Simulation summary

| Crystal | Symmetry | Theory | Result |
|---|---|---|---|
| Ca2Pd3Sn | No. 166 | DFT (r2SCAN) | magnitude of the Pd quadrupole coupling constant 123 MHz; Pd NQR frequency ν_NQR (highest line) 35.9 MHz; electric field gradient (EFG) V_zz at tin nuclei -2.04 ×10²¹ V/m²; (V_xx − V_yy)/V_zz at the Sn site 0.00 |
| Hf2ZrGa2 | No. 127 | DFT (r2SCAN) | magnitude of the Zr quadrupole coupling constant 22.4 MHz; Zr NQR frequency ν_NQR (highest line) 6.72 MHz; electric field gradient (EFG) V_zz at gallium nuclei -3.38 ×10²¹ V/m²; (V_xx − V_yy)/V_zz at the Ga site 0.36; magnitude of the Ga quadrupole coupling constant 14.0 MHz; Ga NQR frequency ν_NQR (highest line) 7.14 MHz |